At the transition-state theory on HSE06-D3(BJ)//r2SCAN+rVV10 level, the reaction O-H* + MoO2Cl2 → O-MoO2Cl* + HCl at a full inhibitor layer of aniline (bound by aniline + OH* → C6H6N* + H2O; 4.2 per nm²), less one molecule per cell, on amorphous HfO2 with 6.7 OH per 100 Å² of surface (1.19 nm² periodic slab, gas held at 10 Pa) (remark: not checked against measurements; a higher saddle may lie on the way; one patch of a glass that a learned potential made; with estimated vibrations) shows a log10 of the net turnover frequency in s⁻¹ at 250 °C, neglecting competing reactions of -0.9, a log10 of the net turnover frequency in s⁻¹ at 400 °C, neglecting competing reactions of -1.0 and a log10 of the net turnover frequency in s⁻¹ at 550 °C, neglecting competing reactions of -1.0.
At the transition-state theory on rev-vdW-DF2//r2SCAN+rVV10 level, the reaction O-H* + HfCp(NMe2)3 → O-Hf(C5H5)(NMe2)2* + HNMe2 (HfCp(NMe2)3 = (cyclopentadienyl)tris(dimethylamido)hafnium) at a full inhibitor layer of trimethoxy(phenyl)silane (bound by SiPh(OMe)3 + H* → SiC8H11O2* + CH4O; 2.1 per nm²), less one molecule per cell, on amorphous SiO2 with 4.1 OH per 100 Å² of surface (1.45 nm² periodic slab, gas held at 10 Pa) (remark: not checked against measurements; one patch of a glass that a learned potential made; the reference layer relaxed to a lower form; the slab has a lower form; with estimated vibrations) shows a log10 of the net turnover frequency in s⁻¹ at 150 °C, neglecting competing reactions of 3.8, a log10 of the net turnover frequency in s⁻¹ at 250 °C, neglecting competing reactions of 2.7 and a log10 of the net turnover frequency in s⁻¹ at 350 °C, neglecting competing reactions of 1.8.
According to transition-state theory on r2SCAN+rVV10, the reaction O-H* + Mo(PhEt)2 → O-Mo(PhEt)(PhEt·H)* (Mo(PhEt)2 = bis(ethylbenzene)molybdenum) on amorphous Al2O3 with 7.2 OH per 100 Å² of surface (2.22 nm² periodic slab, gas held at 10 Pa) (remark: this method missed its lab check on sticking probabilities; a lower path may exist; one patch of a glass that a learned potential made; other bonds change too; the product can fall back, so it assumes a further step that takes 1 s; the slab has a lower form) has a log10 of the net turnover frequency in s⁻¹ at 150 °C, neglecting competing reactions of -5.7, a log10 of the net turnover frequency in s⁻¹ at 250 °C, neglecting competing reactions of -7.6, a log10 of the net turnover frequency in s⁻¹ at 350 °C, neglecting competing reactions of -8.9 and a log10 of the net turnover frequency in s⁻¹ at 450 °C, neglecting competing reactions of -9.9.
According to transition-state theory on rev-vdW-DF2//r2SCAN+rVV10, the reaction RuO4 → RuO3* + O* at a full inhibitor layer of methanethiol (bound by MeSH → CH3S* + ½ H2; 6.3 per nm²) on bare Ru(0001) surface (1.57 nm² periodic slab, gas held at 10 Pa) (remark: not checked against measurements; an unconfirmed saddle; other bonds change too; the adsorbed precursor is ionized, so this holds only at about one per cell; the inhibitors move aside, over an unknown barrier; with estimated vibrations) has a log10 of the net turnover frequency in s⁻¹ at 150 °C, neglecting competing reactions of 4.3, a log10 of the net turnover frequency in s⁻¹ at 250 °C, neglecting competing reactions of 4.3 and a log10 of the net turnover frequency in s⁻¹ at 350 °C, neglecting competing reactions of 4.2.